With HSE06, we obtain for a neutral P vacancy (VP) (site 6 of 6) in ordered In₀.₅Al₁.₅BP₃ (P3m1) (36-atom host supercell) a computed gap between filled and empty levels of 0.673 eV, a net spin moment of the cell of 1 μB and a largest spin moment on one atom of 0.143 μB.

With LDA, we obtain for Ga-site Ge (GeGa) in Cu1 Ga1 Se4 Sn1 (I4̄) (sublattice concentration 1/5) a computed gap between filled and empty levels of 0.000 eV.